Calculated properties

Within r2SCAN, the (20-3) surface of ScZr11N16 [Cm] (slab: large) is found to have a r2SCAN-calculated fluorine adsorption energy ΔE_F of 0.07 eV.
The (21-30) facet of Ir4Re3 [#176] was studied in r2SCAN, where its work function equals 5.08 eV.